According to DFT-r2SCAN, RhCuGa2 in I-4m2 has a density of states within about 0.2 eV of the Fermi level of 0.231 states/eV per atom and a mean Fermi velocity of 8.287 10⁵ m/s.
At the r2SCAN+D4 level, AgCuF6 in R-3 ((11-20) in-plane biaxial strain of +1.2%) shows a volume of 12.4 Å³ per atom.
At the DFT (LDA) level, Cu2CdSiSTe3 in Cm shows a calculated band gap of 0.40 eV.
According to DFT-PBEsol, PbCd2Se3 in P3m1 has a formation energy of -0.45 eV per atom.
At the DFT-PBEsol level, Zr2InS4 in P2/m shows a volume of 24.3 Å³ per atom.
According to DFT-r2SCAN, CuPbAsO4 in P-1 ((001) in-plane biaxial strain of -0.75%) has a longest distance from As to its first shell of neighbours of 1.710 Å and a strain normal to the (001) plane of 0.627 %.
According to PET-OMat-S (machine-learned potential), In3Al2AsSb4 in R3m (remark: without LO-TO splitting) has a highest zone-center phonon of 335 cm⁻¹.
According to DFT-r2SCAN, Cd3STe2 in Cm has a volume of 31.8 Å³ per atom.